r2SCAN meta-GGA gives PdSi2 (space group I4/mcm, no. 140) (on the lattice of CoSi2) a DOS within ~0.2 eV of EF of 0.210 states/eV per atom.
HSE06 hybrid DFT gives A15 W (+1.5% biaxial strain in the (001) plane) a DOS within ~0.2 eV of EF of 0.261 states/eV per atom, an energy difference ΔE with respect to the unstrained lattice of 15.67 meV atom⁻¹ and a mean in-plane normal stress in the tension-positive convention of 10.18 GPa.
r²SCAN+SOC predicts that WTi2SiC4 (space group P3m1, no. 156) has a DOS within ~0.2 eV of EF of 0.276 states/eV per atom.
MS0 predicts that WNi3Ga2 (space group P4/mmm, no. 123) has a DOS within ~0.2 eV of EF of 0.595 states/eV per atom.